DFT results

Q: What does r2SCAN meta-GGA give for a helium interstitial defect (He(i)) in ordered W0.6875Mo0.3125 [Pm, No. 6]?
A: The He binding energy (one added atom) is -6.08 eV, the relaxation volume of one He interstitial is 5.7 Å³ and the change in total cell magnetisation on addition of one helium atom is 0.00 μ_B.

Task: estimate the r2SCAN meta-GGA result for a helium interstitial defect (He(i)) in α-SrSiO3 [C2/c, No. 15].
Answer: He binding energy (one added atom) -0.20 eV, relaxation volume of one He interstitial 1.8 Å³ and change in total cell magnetisation on addition of one helium atom 0.00 μ_B

Task: estimate the r2SCAN meta-GGA result for a helium interstitial defect (He(i)) in ordered Hf0.2Zr0.8N [I4/m, No. 87].
Answer: He binding energy (one added atom) -3.98 eV, relaxation volume of one He interstitial 5.2 Å³ and change in total cell magnetisation on addition of one helium atom 0.00 μ_B

Task: estimate the r2SCAN meta-GGA result for a helium interstitial defect (He(i)) in Nb10C7 [C2/m, No. 12].
Answer: He binding energy (one added atom) -2.94 eV, relaxation volume of one He interstitial 4.4 Å³ and change in total cell magnetisation on addition of one helium atom 0.00 μ_B

Task: estimate the r2SCAN meta-GGA result for a helium interstitial defect (He(i)) in AgTaO3 [R-3c, No. 167] (remark: in a cell of 20 atoms).
Answer: He binding energy (one added atom) -1.58 eV and relaxation volume of one He interstitial 5.0 Å³

Task: estimate the r2SCAN meta-GGA result for a helium interstitial defect (He(i)) in Rh10GeAs4 [R-3m, No. 166].
Answer: He binding energy (one added atom) -1.79 eV, relaxation volume of one He interstitial 3.4 Å³ and change in total cell magnetisation on addition of one helium atom 0.00 μ_B

Task: estimate the r2SCAN meta-GGA result for interstitial He in Ca2Pt6Ge [C2/m] (remark: in a cell of 18 atoms).
Answer: He binding energy (one added atom) -1.31 eV and relaxation volume of one He interstitial 4.7 Å³

Task: estimate the r2SCAN meta-GGA result for a helium interstitial defect (He(i)) in KRh2Ge2 [I4/mmm, No. 139].
Answer: He binding energy (one added atom) -0.86 eV, relaxation volume of one He interstitial 22.5 Å³ and change in total cell magnetisation on addition of one helium atom 0.00 μ_B